DFT results

Si, Os at an interstitial site, most stable geometry for each charge state | DFT-r2SCAN | relaxation volume (charge state +2, electron reservoir at the VBM) 2.4 Å3 | relaxation volume ΔV_rel of the +2 charge state, Fermi energy at the conduction band edge -3.2 Å3 | sensitivity of the defect formation energy to biaxial tensile strain in the (001) plane, charge state +2, electron chemical potential at the VBM -18 meV/% | ∂E_form/∂ε for [110] uniaxial loading with free lateral relaxation, tensile strain positive, charge +2, Fermi energy at the VBM -9 meV/%
dissociative attachment process e + IrHF → F + IrH⁻ in the gas phase | B2GP-PLYP-D3(BJ)//ωB97X-D3(BJ) (remark: not checked against measurements; a ground state's spin is unsure; spin-contaminated) | thermodynamic energy threshold E_thr at 0 K 2.69 eV
gas-phase reaction SnH3(OtBu) → SnH3 + OtBu | a collision-limit estimate on ωB97M-V//PBE0-D3(BJ) (remark: not checked against measurements) | log10 of the upper limit to the high-pressure-limit rate constant (s⁻¹) at 200 °C -17.4 | log10 of the upper limit to the high-pressure-limit rate constant (s⁻¹) at 300 °C -11.2 | log10 of the upper limit to the high-pressure-limit rate constant (s⁻¹) at 400 °C -6.8
gas-phase reaction Si(CH3)3(NHSi(CH3)3) + Si(OH)(NH2)3 → Si(CH3)3(OSi(NH2)3) + Si(CH3)3(NH2), second reactant: a molecular model of a silanol on nitride; surface modeled: silicon nitride | ωB97M-V//ωB97X-D3(BJ) (remark: not checked against measurements) | ΔH of reaction at 298 K -54.2 kJ mol⁻¹ | reaction Gibbs free energy (T = 100 °C, p = 1 bar) -56.2 kJ mol⁻¹ | reaction Gibbs free energy (T = 200 °C, p = 1 bar) -56.5 kJ mol⁻¹ | reaction Gibbs free energy (T = 300 °C, p = 1 bar) -56.7 kJ mol⁻¹ | reaction Gibbs free energy (T = 400 °C, p = 1 bar) -56.8 kJ mol⁻¹
reaction Rh(EtCp)(chd)(g) + 26 H2O(g) → Rh(s) + 13 CO2(g) + 69/2 H2(g), chd: 1,3-cyclohexadiene | rev-vdW-DF2 (remark: this method missed its lab check, putting depositions too far uphill) | ΔE_rxn (electronic) 12.07 eV | Gibbs reaction energy at 200 °C, all gases at 1 bar each -4.52 eV | Gibbs reaction energy at 300 °C, all gases at 1 bar each -6.70 eV | Gibbs reaction energy at 400 °C, all gases at 1 bar each -8.98 eV
amorphous In2O3 (a-In2O3), O atom (bonded to 3 In; 2.34 Å from the defect) at interstitial H (charge +1; as a hydroxyl; nearest metals In at 2.5 Å, In at 2.5 Å, In at 2.6 Å, In at 2.7 Å and In at 2.8 Å) | HSE06 on r²SCAN geometries (remark: such values missed their lab check; a learned potential made the glass) | ¹⁷O NMR quadrupolar coupling parameter C_Q 5.10 MHz
formation of W(OH)2Cl4 from WOCl4 and H2O via gas-phase addition | PBE0-D3(BJ)//ωB97X-D3(BJ) (remark: not checked against measurements) | H(TS) − H(separated reactants) at 298 K on the singlet (S = 0) surface 79.6 kJ mol⁻¹
an O vacancy holding two H in amorphous In-Ga oxide (In:Ga = 1:5), mean over sites | HSE06 (relaxed in HSE06) (remark: a learned potential made the glass; not checked against measurements) | minimum one-step diffusion barrier for H hopping between metal neighbors in the 0 charge state 0.99 eV | smallest single-jump barrier from two H on metal atoms to one on a metal and one in an OH group in the 0 charge state 1.24 eV | minimum elementary-step reaction barrier from two metal-coordinated H to H2 (defect charge 0) 1.54 eV
amorphous In-Ga-Zn oxide (In:Ga:Zn = 4:2:3), In atom (neighbours O at 2.10, 2.27, 2.35 and 2.48 Å; nearest metal Zn at 3.13 Å; 1.5 Å from the defect) with the most spin in its sphere at an O vacancy (charge +1; the missing O was bonded to 1 In, 1 Ga and 1 Zn; nearest metals In at 1.5 Å, Zn at 2.1 Å, Zn at 2.8 Å, Ga at 3.2 Å and Ga at 3.4 Å) | DFT-r2SCAN (remark: not checked against measurements; a learned potential made the glass; this method's Ga and In couplings were 30 to 70% too small in two measured radicals; the isotropic part lacks core polarization; this form is never the stable one in HSE06) | isotropic hyperfine constant A_iso of ¹¹⁵In 5529 MHz | smallest-magnitude principal value of the ¹¹⁵In hyperfine tensor 5460 MHz | principal ¹¹⁵In hyperfine coupling constant of intermediate magnitude 5462 MHz | principal hyperfine parameter A_ii of ¹¹⁵In (largest in magnitude) 5665 MHz
clean TiN(100), MoO2Cl2 adsorbed on a full inhibitor layer of ethanethiol (bound by EtSH → C2H5S* + ½ H2; 5.0 per nm²), less one molecule per cell,, A = 1.78 nm² per cell | rev-vdW-DF2//r²SCAN+rVV10 (remark: not checked against measurements; its electronic state is in doubt; the inhibitors move aside, over an unknown barrier) | molecular ΔE_ads (negative for binding) -2.45 eV
F-covered monoclinic ZrO2(-111), 18.0 F atoms/nm², reaction Zr* + 4 F* + 4 HCOOH(g) → Zr vacancy + Zr(HCOO)4(g) + 4 HF(g) at a top Zr atom (originally bonded to already come out onto the surface, 6.4 Å from its site, and has 6 F), reconstructed surface, 1.33 nm² cell | HSE06-D3(BJ)//r²SCAN+rVV10 (remark: r2SCAN+rVV10 missed its lab check on which materials etch; the surface has many rebuilt forms, and lower ones may exist; the surface is metastable, as it has a lower form) | total reaction energy per atom removed 3.35 eV
4H-SiC [P63mc], Cr-for-Si substitution, 4H polytype, charge -2, spin 2, on the quasi-cubic site of Si, about C3v symmetry, nucleus: Si with 4 C at 1.81 to 1.90 Å, 3.08 Å from the atom with the most spin, mean of 6 alike | r²SCAN on HSE06 geometries | Voronoi spin population of the atom 0.039 electrons
aqueous-phase [Cu(NCS)(H2O)3], tetrahedral, singlet, ligand bound by 1 N; ligand, in any protonation state: thiocyanate | ωB97M-V/SMD//B3LYP-D4 with 12 explicit outer waters | combined IAO charge of all outer-sphere H2O molecules 0.16 e
MgO, vacancy-F pair (V_Mg–F_O), charge -1, atom: O with 5 Mg at 1.98 to 2.05 Å, 2.2 Å from the defect | HSE06 ΔSCF on r²SCAN geometries (remark: such values missed their lab check) | O 1s core-electron binding energy shift (ΔCEBE) relative to the pristine lattice -1.14 eV
α-cristobalite SiO2(101) with 4.9 single silanols per nm², O atom (in C3H7Cl2HfO; bonded to C and Hf) of the adsorbed product of the step O-HfCl3* + iPrOH → O-HfCl2(OiPr)* + HCl (earlier: HfCl4 binds at O-H and loses Cl as HCl), coverage 0.61 per nm² | r²SCAN on r²SCAN+rVV10 geometries (remark: the product may have lower forms) | ground-state Bader charge of O -1.17 e | Bader charge of O with the core hole (hole charge included) -0.69 e | Bader electrons gained by the adsorbate upon core-hole creation (overestimates the charge transfer) 0.14
a-In–Ga–Zn–O with cation ratio In:Ga:Zn = 1:3:2, H atom (of a hydroxyl; nearest O at 0.971 and 2.54 Å; its O has Ga at 1.99 Å (which has 5 O), Ga at 2.02 Å (4 O), In at 2.43 Å (5 O)) at an O vacancy holding two H (charge +2; as one H on metal and a hydroxyl; the missing O was bonded to 2 In, 1 Ga and 1 Zn; nearest metals Ga at 1.7 Å, In at 2.2 Å, Zn at 2.6 Å, In at 2.7 Å and Ga at 3.7 Å) | HSE06 on r²SCAN geometries (remark: such values missed their lab check, which had only other elements; a learned potential made the glass) | C_Q (e²qQ/h) of ²H 0.286 MHz | η_Q 0.02
GaN, Hg-for-Ga substitution, μ_tot(q = +1) = 2 μB, μ_tot(q = 0) = 1 μB | HISS | ΔQ in the one-dimensional configuration coordinate diagram (+1/0) 3.33 amu^½ Å | maximum ionic displacement between the +1 and 0 charge states 0.21 Å
gaseous Y(SMe)3 | PBE0-D3(BJ) | central-atom-to-ligand Y-S distance 2.531 Å | IAO net atomic charge on the central yttrium atom 1.06 e | Bader charge of the central Y atom 1.98 e
amorphous MoO3 with 4.1 OH/nm² (model of the native oxide on Mo), reaction O-H* + Ru(acac)3 → O-Ru(acac)2* + Hacac (Ru(acac)3 = tris(acetylacetonato)ruthenium), 1.46 nm² supercell, gas pressure 10 Pa | transition-state theory on rev-vdW-DF2//r²SCAN+rVV10 (remark: this method missed its lab check on sticking probabilities; an upper limit; from a constrained structure, not a true saddle; one patch of a glass that a learned potential made; with estimated vibrations) | log10 of the reaction probability per impingement at T = 250 °C -4.8
gaseous SeCl(NMe2), name: chloro(dimethylamido)selenium | ωB97M-V//ωB97X-D3(BJ) | Cl 3p AO contribution to the excess-electron MO (fragmented anion) 79 % | N 2p AO contribution to the excess-electron MO (fragmented anion) 9 % | Se 4p AO contribution to the excess-electron MO (fragmented anion) 5 % | RMS radius of the excess-electron orbital in the fragmented anion 2.2 Å
gas-phase dissociative electron attachment e⁻ + RuMeF3 → RuF3⁻ + CH3 | B2GP-PLYP-D3(BJ)//ωB97X-D3(BJ) (remark: not checked against measurements; a ground state's spin is unsure) | thermodynamic energy threshold E_thr at 0 K -0.97 eV
missing O atom near the interface of amorphous HfO2 with amorphous InGaZn4O7, 0.2 Å into the amorphous HfO2 from interface 1, total charge 0, reaction: the O vacancy + H2 → 2 H on its cations | DFT-HSE06 (remark: one path at one site in one model; more than one step, with one saddle converged; not checked against measurements) | forward reaction barrier 0.41 eV | energy of the transition state relative to the final state 1.98 eV
polar o-phase (Pca21) Hf0.5Zr0.5O2(001) with RuAl(110) top and bottom contacts shorted together, 8 cation planes thick, ordered alloy, CsCl-type RuAl strained to fit the film, abrupt single-domain model, polarization counted from cubic fluorite, polarized from bottom to top, with one O vacancy in the outermost layer at the bottom interface, one per 79 Å², neutral cell | r²SCAN+rVV10 (remark: not checked against measurements) | uncorrected E_vac relative to O2 at 0 K 3.94 eV | excess Bader electron count due to the defect, summed over the bottom electrode's own atoms 1.1 | defect-to-top-electrode electron transfer (Bader, electrode atoms only) 0.00
beta-Si3N4 [P63/m], As on Si's site, charge +1, no free-carrier scattering, 1e20 defects/cm³, averaged over directions | r²SCAN + T-matrix and Boltzmann transport (remark: this method missed its lab check on dopants that give free carriers; the defect's scattering is probably a little low; this method makes the pure crystal's conductivity far too high) | lattice contribution to thermal conductivity at 300 K including boundary scattering with L_b = 20 nm 19.6 W/(m·K) | lattice contribution to thermal conductivity at 300 K including boundary scattering with L_b = 100 nm 40.4 W/(m·K) | lattice contribution to thermal conductivity at 300 K including boundary scattering with L_b = 1000 nm 74.6 W/(m·K)